Task: estimate the DFT (r2SCAN) result for Fe6GaBi (P-6m2) (spins alternating (0001) planes).
Answer: magnetic moment 0.03 μB per atom

Q: What does PBE+D3(BJ) give for VSnS4 (P-3m1) (+2% uniaxial strain along [1-100], other dimensions held)?
A: The magnetic moment is 0.17 μB per atom.